Calculations on F on O's site next to interstitial F in monoclinic HfO2 (space group P21/c) (charge +1, spin 1/2, on the O site with 3 Hf at a mean 2.08 Å, about C1 symmetry, nucleus: Hf with 7 O at 2.05 to 2.24 Å, 3.06 Å from the atom with the most spin) with PBEsol on HSE06 geometries (remark: a lower, rearranged state exists; the isotropic part lacks core polarization) yield an isotropic hyperfine coupling constant of ¹⁷⁷Hf of -4.10 MHz and a ¹⁷⁷Hf anisotropic hyperfine parameter b (A∥ = a + 2b) of -0.10 MHz.